Calculated properties

compound & space group & theory & V/N [Å³/atom] \\
\hline
Cs$_{3}$TeO$_{4}$F & P$\bar{4}$3m & DFT-PBEsol & 26 \\